Computed values

1. orthorhombic TaO<sub>2</sub>Br [Cmcm]: r²SCAN+rVV10 shear modulus 43 GPa, Young's modulus 105 GPa
2. cubic CrF<sub>3</sub> [Im-3]: r²SCAN+U shear modulus 44.5 GPa, Young's modulus 103 GPa
3. tetragonal ZnFeV<sub>4</sub>B<sub>4</sub> [P4/m]: DFT (r2SCAN) shear modulus 182 GPa, Young's modulus 438 GPa
4. rhombohedral Zn<sub>17</sub>Lu<sub>2</sub> [R-3m]: DFT (r2SCAN) shear modulus 60.9 GPa, Young's modulus 151 GPa
5. orthorhombic RhV<sub>3</sub>B<sub>4</sub> [Pmmm]: DFT (PBE) shear modulus 158.1 GPa, Young's modulus 396 GPa
6. trigonal Be<sub>2</sub>EuBaSi<sub>2</sub> [P-3m1]: DFT (r2SCAN) shear modulus 48.9 GPa, Young's modulus 115 GPa
7. ReGaSi [P4/nmm]: DFT (r2SCAN) shear modulus 171.2 GPa, Young's modulus 408 GPa
8. cubic Ru<sub>7</sub>Sc<sub>4</sub>As<sub>6</sub> [Im-3m]: DFT (r2SCAN) shear modulus 104 GPa, Young's modulus 262 GPa
9. monoclinic Hg<sub>3</sub>Tl<sub>2</sub>Se<sub>4</sub> [P2/c]: r²SCAN+rVV10 shear modulus 11.1 GPa, Young's modulus 30 GPa
10. hexagonal BeTi<sub>6</sub>As<sub>2</sub> [P-62m]: DFT (r2SCAN) shear modulus 95 GPa, Young's modulus 232 GPa
11. rock-salt RbI [Fm-3m]: r²SCAN+rVV10 shear modulus 6 GPa, Young's modulus 15 GPa; vs lab value: shear modulus 4.9 GPa (polycrystal, 298 K), Young's modulus 13.04 GPa (NaCl structure, polycrystal, 298 K, Voigt-Reuss-Hill average of single-crystal constants, from single-crystal elastic constants)
12. hexagonal Pt<sub>3</sub>Cr [P6<sub>3</sub>/mmc]: DFT (r2SCAN) shear modulus 65 GPa, Young's modulus 178 GPa
13. monoclinic Al<sub>3</sub>GaO<sub>6</sub> [P2]: DFT (PBE) shear modulus 126.6 GPa, Young's modulus 319 GPa
14. orthorhombic AlCrGe [Fdd2]: DFT (r2SCAN) shear modulus 68 GPa, Young's modulus 161 GPa
15. MgCuGa [Imma]: DFT (r2SCAN) shear modulus 48.7 GPa, Young's modulus 123 GPa
16. hexagonal TaSc<sub>2</sub>LiC<sub>2</sub> [P6<sub>3</sub>/mmc], no spin: DFT (r2SCAN) shear modulus 37 GPa, Young's modulus 95 GPa
17. monoclinic Hg<sub>2</sub>Li<sub>6</sub>S<sub>5</sub> [C2/m]: DFT (r2SCAN) shear modulus 8.1 GPa, Young's modulus 21 GPa
18. Lu2HgTe4 [Fd-3m]: r²SCAN+rVV10 shear modulus 15 GPa, Young's modulus 40 GPa
19. tetragonal Pd<sub>2</sub>BiLiO<sub>4</sub> [P4/nmm]: DFT (r2SCAN) shear modulus 31 GPa, Young's modulus 83 GPa
20. monoclinic AuLaS<sub>2</sub> [P2<sub>1</sub>/c]: DFT (r2SCAN) shear modulus 9 GPa, Young's modulus 25 GPa
21. monoclinic NaB<sub>3</sub>O<sub>5</sub> [Cc]: DFT (r2SCAN) shear modulus 26 GPa, Young's modulus 68 GPa
22. orthorhombic Ga<sub>6</sub>ZnTi<sub>3</sub> [Cmmm]: DFT (r2SCAN) shear modulus 71 GPa, Young's modulus 176 GPa
23. CsNbB2O6 [Pmn21]: r²SCAN+rVV10 shear modulus 28 GPa, Young's modulus 73 GPa
24. trigonal Cu<sub>2</sub>Ti<sub>2</sub>ScP<sub>4</sub> [P-3m1], no spin: DFT (r2SCAN) shear modulus 76 GPa, Young's modulus 190 GPa